PBEsol+D3(BJ) run on Cd3In intermetallic in Pm-3m, +2.4% (001) biaxial strain finished: density of states within about 0.2 eV of the Fermi energy = 0.373 states/eV per atom, average electron speed at the Fermi level = 13.10 10⁵ m/s
rSCAN run on NiCu intermetallic in P3m1, pressurized to 2 GPa finished: density of states within about 0.2 eV of the Fermi energy = 0.954 states/eV per atom, average electron speed at the Fermi level = 3.078 10⁵ m/s, spin polarization near the Fermi level = -66.68 %, largest single-site spin moment (m_max) = 0.652 μB
DFT-r2SCAN run on ordered HgS0.25Se0.5Te0.25 in I-42m (remark: doubtful) finished: ΔEf = -0.20 eV/atom
DFT-HSE06 run on Co2Ag2Cu intermetallic in I4mm (remark: doubtful: it includes the strain energy of another functional's geometry) finished: ΔEf = 0.11 eV/atom